Calculated properties

| formula | symmetry | functional | volume [Å3/atom] |
|---|---|---|---|
| C1 Si3 | P-4m2, No. 115 | DFT-PBE | 15.1 |